Simulation summary

Formula & Space group & System & Theory & Remark & Result \\
\hline
BaAlBO3F2 & #190 & -0.75% uniaxial strain parallel to [0001] & DFT-PBEsol & doubtful & hole effective mass (harmonic mean over directions) 4.653 m₀ \\
ordered Hf0.5Zr0.5O2 & #65 & +1.5% biaxial strain parallel to (001) & PBE0@PBE & - & calculated band gap 6.3 eV \\
HfTi3AlN3 & #187 & under uniaxial strain of +2% in the [11-20] direction, other dimensions fixed & DFT-PBEsol & - & average nearest-neighbor distance 2.199 Å; minimum first-shell distance around Hf 2.192 Å; maximum distance from Hf to its first-shell neighbors 2.224 Å \\
fluorite-type LaH2 & #225 & - & DFT-r2SCAN & - & density of states within about 0.2 eV of the Fermi energy 0.301 states/eV per atom; avg. Fermi velocity vF 5.376 10⁵ m/s \\